First-principles data

Measurements on Ag2ZnSnS4 (pirquitasite, I-4) find a density of 4.822 g/cm³ (calculated from X-ray cell, X-ray diffraction). When stannite silver zinc tin sulfide is calculated with r²SCAN+rVV10, the calculated density is 4.86 g/cm^3, the decomposition energy ΔE$_{d}$ (compound minus competing phases) is 27 meV/atom and the cohesive energy per atom is 3.44 eV/atom.